Computed values

| Crystal | Symmetry | Case | Theory | Remark | Result |
|---|---|---|---|---|---|
| Sc2Rh6B | Fm-3m | (111) surface, 13.7 Å film | r2SCAN+SOC | - | density of states within about 0.2 eV of the Fermi level 0.821 states/eV per atom |
| NiCo2AgF8 | - | (010) film, thickness t ≈ 10 Å (ordered-cell indices), Cl substitution at the outermost F sites | HSE06 hybrid DFT | - | density of states within about 0.2 eV of the Fermi level 0.145 states/eV per atom; spin polarisation near the Fermi level -100 %; largest spin moment on one atom 2.963 μB |
| (100)-oriented V5Ge surface | Cmmm, #65 | 10.3 Å slab | HSE06 hybrid DFT | - | density of states within about 0.2 eV of the Fermi level 0.554 states/eV per atom |
| (11-20)-oriented Al2NiTi surface | P3m1, #156 | 9.8 Å slab | BEEF-vdW | - | density of states within about 0.2 eV of the Fermi level 0.814 states/eV per atom |
| (001)-oriented Ni5Pt2Fe2 surface | C2/m, #12 | 12.5 Å slab | r2SCAN meta-GGA | - | density of states within about 0.2 eV of the Fermi level 0.852 states/eV per atom; spin polarisation near the Fermi level -66.07 %; largest spin moment on one atom 3.288 μB |
| Se | - | (001) film, approximately 11 Å thick, with S on the outermost Se sites | HSE06+D3(BJ) | - | density of states within about 0.2 eV of the Fermi level 0.135 states/eV per atom |
| (101)-oriented ZnAg4Sc5 surface | P4/mmm, #123 | 9.9 Å slab | r2SCAN+D3(BJ)-ATM | - | density of states within about 0.2 eV of the Fermi level 0.920 states/eV per atom |
| ZnCaBa | - | (100) film, thickness t ≈ 14 Å (ordered-cell indices), Mg substitution at the outermost Ca sites | HSE06 hybrid DFT | - | density of states within about 0.2 eV of the Fermi level 0.832 states/eV per atom |
| (110)-oriented Cr2CoTe4 surface | C2/m, #12 | 11.2 Å slab | DFT (PBEsol) | - | density of states within about 0.2 eV of the Fermi level 0.570 states/eV per atom; spin polarisation near the Fermi level 31.29 %; largest spin moment on one atom 3.277 μB |
| LiYbO2 | - | (001) film, about 7 Å thick, with Y for the outermost Yb | HSE06 hybrid DFT | - | density of states within about 0.2 eV of the Fermi level 0.347 states/eV per atom |
| (100)-oriented ordered In0.5Al0.5Se surface | I4/mcm, #140 | 12.2 Å slab | DFT-LDA | doubtful | density of states within about 0.2 eV of the Fermi level 0.155 states/eV per atom |
| ordered Ta1.5Nb1.5Pt | R32, #155 | - | r2SCAN meta-GGA | - | density of states within about 0.2 eV of the Fermi level 1.096 states/eV per atom |